{"formula": "NiCuAl", "sg": "F-43m, No. 216", "xc": "PET-OMat-S (machine-learned potential)", "shear modulus (Hill average) [GPa]": 11.24, "Young's modulus (Hill average) [GPa]": 32.64, "elastic constant C11 [GPa]": 128.7, "elastic constant C12 [GPa]": 107.3, "elastic constant C44 [GPa]": 11.63}
{"formula": "Ta5NbN3", "sg": "Cm", "xc": "MACE-MPA-0 (machine-learned potential)", "shear modulus (Hill average) [GPa]": 104.2, "Young's modulus (Hill average) [GPa]": 279.9, "Poisson's ratio (Hill average)": 0.344, "longitudinal speed of sound in a polycrystal [km/s]": 5.570, "transverse speed of sound in a polycrystal [km/s]": 2.718, "elastic Debye temperature [K]": 380.8}
{"formula": "In6PAs5", "sg": "P3m1, No. 156", "xc": "LDA", "shear modulus (Hill average) [GPa]": 28.06, "Young's modulus (Hill average) [GPa]": 73.02, "elastic constant C11 [GPa]": 104.5, "elastic constant C12 [GPa]": 42.76, "elastic constant C13 [GPa]": 36.09, "elastic constant C33 [GPa]": 111.6}
{"formula": "ordered Sc0.75Ga0.25N", "sg": "P4/mmm, No. 123", "xc": "r²SCAN", "shear modulus (Hill average) [GPa]": 154.2, "Young's modulus (Hill average) [GPa]": 371.5, "elastic constant C11 [GPa]": 425.3, "elastic constant C12 [GPa]": 64.94, "elastic constant C13 [GPa]": 130.1}
{"formula": "Li2MnV3O8", "sg": "R3m, No. 160", "xc": "MACE-MPA-0 (machine-learned potential)", "shear modulus (Hill average) [GPa]": 34.17, "Young's modulus (Hill average) [GPa]": 94.07, "elastic constant C11 [GPa]": 223.7, "elastic constant C12 [GPa]": 110.1, "elastic constant C13 [GPa]": 81.83, "elastic constant C33 [GPa]": 169.3}
{"formula": "germanium oxide", "sg": "P41212, No. 92", "xc": "LDA", "shear modulus (Hill average) [GPa]": 22.92, "Young's modulus (Hill average) [GPa]": 49.41, "elastic constant C11 [GPa]": 41.92, "elastic constant C12 [GPa]": 1.83, "elastic constant C13 [GPa]": 11.29, "elastic constant C33 [GPa]": 44.52, "expt.": "GeO2 (amorphous): shear modulus 18.7 GPa (glass, listed for glass transition range); GeO2 (amorphous, vitreous): Young's modulus 43.3 GPa (298 K)"}
{"formula": "SnPbSi6", "sg": "P-42m, No. 111", "xc": "PBE", "remark": "doubtful", "shear modulus (Hill average) [GPa]": 39.36, "Young's modulus (Hill average) [GPa]": 98.46, "elastic constant C11 [GPa]": 103.7, "elastic constant C12 [GPa]": 50.30, "elastic constant C13 [GPa]": 43.58, "elastic constant C33 [GPa]": 110.4}
{"formula": "WSiC2", "sg": "P63mc, No. 186", "xc": "SevenNet-0 (machine-learned potential)", "shear modulus (Hill average) [GPa]": 54.05, "Young's modulus (Hill average) [GPa]": 150.4, "elastic constant C11 [GPa]": 314.6, "elastic constant C12 [GPa]": 174.8, "elastic constant C13 [GPa]": 186.6, "elastic constant C33 [GPa]": 358.2}
{"formula": "Pd2IrNiGe2", "sg": "P-6m2, No. 187", "xc": "PET-OMat-S (machine-learned potential)", "shear modulus (Hill average) [GPa]": 39.05, "Young's modulus (Hill average) [GPa]": 109.0, "elastic constant C11 [GPa]": 272.9, "elastic constant C12 [GPa]": 194.4, "elastic constant C13 [GPa]": 128.2, "elastic constant C33 [GPa]": 187.5}
{"formula": "Ba2PbSnO6", "sg": "Fm-3m, No. 225", "xc": "PBE", "remark": "doubtful", "shear modulus (Hill average) [GPa]": 72.97, "Young's modulus (Hill average) [GPa]": 180.3, "elastic constant C11 [GPa]": 219.3, "elastic constant C12 [GPa]": 61.01, "elastic constant C44 [GPa]": 69.10, "Poisson's ratio (Hill average)": 0.236}
{"formula": "rhombohedral germanium monoselenide", "xc": "PBE", "shear modulus (Hill average) [GPa]": 24.69, "Young's modulus (Hill average) [GPa]": 60.32, "elastic constant C11 [GPa]": 97.83, "elastic constant C12 [GPa]": 24.26, "elastic constant C13 [GPa]": 21.49}
{"formula": "Ga3PAs2", "sg": "Imm2", "case": "on the lattice of In3PAs2", "xc": "LDA", "remark": "doubtful", "shear modulus (Hill average) [GPa]": 32.58, "Young's modulus (Hill average) [GPa]": 65.41, "Poisson's ratio (Hill average)": 0.004, "longitudinal speed of sound in a polycrystal [km/s]": 4.013, "transverse speed of sound in a polycrystal [km/s]": 2.832, "elastic Debye temperature [K]": 306.5}
{"formula": "Sr2PbTiO6", "sg": "P4/mmm", "xc": "SevenNet-0 (machine-learned potential)", "shear modulus (Hill average) [GPa]": 74.96, "Young's modulus (Hill average) [GPa]": 188.7, "elastic constant C11 [GPa]": 249.0, "elastic constant C12 [GPa]": 67.99, "elastic constant C13 [GPa]": 70.30, "elastic constant C33 [GPa]": 257.1}
{"formula": "BaHgF4", "sg": "R-3m, No. 166", "xc": "PET-MAD-S 1.6 (machine-learned potential)", "shear modulus (Hill average) [GPa]": 9.29, "Young's modulus (Hill average) [GPa]": 26.71, "elastic constant C11 [GPa]": 77.88, "elastic constant C12 [GPa]": 72.92, "elastic constant C13 [GPa]": 59.73, "elastic constant C33 [GPa]": 104.5}
{"formula": "MnZn2O3", "sg": "Cm, No. 8", "xc": "rigid-ion Morse (force field)", "shear modulus (Hill average) [GPa]": 30.44, "Young's modulus (Hill average) [GPa]": 84.57, "highest zone-centre vibration of the computed cell [cm⁻¹]": 635.0, "Poisson's ratio (Hill average)": 0.389, "longitudinal speed of sound in a polycrystal [km/s]": 5.657, "transverse speed of sound in a polycrystal [km/s]": 2.412}
{"formula": "HfSi3C4", "sg": "P3m1, No. 156", "xc": "SevenNet-0 (machine-learned potential)", "shear modulus (Hill average) [GPa]": 68.84, "Young's modulus (Hill average) [GPa]": 185.9, "elastic constant C11 [GPa]": 347.4, "elastic constant C12 [GPa]": 138.7, "elastic constant C13 [GPa]": 130.9, "elastic constant C33 [GPa]": 362.7}
{"formula": "BiVO4", "sg": "Cmmm", "xc": "PET-OMat-S (machine-learned potential)", "shear modulus (Hill average) [GPa]": 56.39, "Young's modulus (Hill average) [GPa]": 149.9}
{"formula": "ordered Sc0.8Al0.2N", "sg": "C2/m, No. 12", "xc": "SevenNet-l3i5+D3(BJ) (machine-learned potential)", "shear modulus (Hill average) [GPa]": 138.7, "Young's modulus (Hill average) [GPa]": 341.9, "Poisson's ratio (Hill average)": 0.232, "longitudinal speed of sound in a polycrystal [km/s]": 9.615, "transverse speed of sound in a polycrystal [km/s]": 5.679, "elastic Debye temperature [K]": 850.4}
{"formula": "Mn2SeTe", "sg": "P-4m2", "xc": "PET-OMat-S (machine-learned potential)", "remark": "not the ground state", "shear modulus (Hill average) [GPa]": 11.57, "Young's modulus (Hill average) [GPa]": 31.13, "elastic constant C11 [GPa]": 52.41, "elastic constant C12 [GPa]": 16.75, "elastic constant C13 [GPa]": 29.84, "elastic constant C33 [GPa]": 43.33}
{"formula": "SiH", "sg": "P-3m1", "xc": "LDA", "shear modulus (Hill average) [GPa]": 23.05, "Young's modulus (Hill average) [GPa]": 54.70, "elastic constant C11 [GPa]": 125.3, "elastic constant C12 [GPa]": 35.64, "elastic constant C13 [GPa]": 9.70}
{"formula": "CrTa", "sg": "Cmmm, No. 65", "xc": "MACE-MPA-0 (machine-learned potential)", "shear modulus (Hill average) [GPa]": 92.10, "Young's modulus (Hill average) [GPa]": 244.9, "Poisson's ratio (Hill average)": 0.330, "longitudinal speed of sound in a polycrystal [km/s]": 5.303, "transverse speed of sound in a polycrystal [km/s]": 2.673, "elastic Debye temperature [K]": 361.8}
{"formula": "Nb4RuAlC2", "sg": "P-3m1", "xc": "PET-OMAD-S (machine-learned potential)", "shear modulus (Hill average) [GPa]": 93.89, "Young's modulus (Hill average) [GPa]": 243.1, "elastic constant C11 [GPa]": 344.4, "elastic constant C12 [GPa]": 109.2, "elastic constant C13 [GPa]": 128.0, "elastic constant C33 [GPa]": 354.8}
{"formula": "BaSr2Zr3O9", "sg": "P4/mmm", "xc": "rigid-ion Morse (force field)", "shear modulus (Hill average) [GPa]": 101.4, "Young's modulus (Hill average) [GPa]": 256.4, "elastic constant C11 [GPa]": 391.5, "elastic constant C12 [GPa]": 76.46, "elastic constant C13 [GPa]": 75.49, "elastic constant C33 [GPa]": 392.0}
{"formula": "Li2PdH4", "sg": "I4/mmm, No. 139", "xc": "PET-OMat-S (machine-learned potential)", "shear modulus (Hill average) [GPa]": 16.66, "Young's modulus (Hill average) [GPa]": 42.58, "elastic constant C11 [GPa]": 91.53, "elastic constant C12 [GPa]": 4.49, "elastic constant C13 [GPa]": 6.20, "elastic constant C33 [GPa]": 71.80}